First-principles data

crystal; symmetry; method; m*_DOS,h (HSE06) [m_0]
monoclinic GaIn3N4; Cm, No. 8; HSE06 with spin-orbit coupling where it matters, at 300 K; 1.30